DFT results

Within GGA-PBEsol, monoclinic HZO (Pc, #7) (+1% (001) biaxial strain, out-of-plane dimension fixed) is found to have a mean electron mass of 2.04 m_e.
monoclinic GeSiN$_2$O (P2$_1$, #4) (-1.5% isotropic strain within the (100) plane) was studied in GLLB-SC, where its mean electron mass equals 0.44 m_e.
YInGa2O6 (R3) was studied in GGA-PBE, where its mean electron mass equals 0.27 m_e.
MnWO4 (P2/c) was studied in r2SCAN+rVV10 (remark: doubtful), where its mean electron mass equals 2.21 m_e.
Within PBE+D3, Ca2AsCl (P3m1) (remark: doubtful) is found to have a mean electron mass of 0.73 m_e.
Within GGA-PBE, rhombohedral CuPF$_4$ (R$\bar{3}$m, #166) is found to have a mean electron mass of 1.31 m_e.
Within GGA-PBE, hexagonal Pb$_6$S$_5$Se (P$\bar{6}$m2, #187) is found to have a mean electron mass of 0.29 m_e.
Within LAK, monoclinic Cd$_3$HgZn$_2$Se$_6$ (Cm, #8) is found to have a mean electron mass of 0.11 m_e.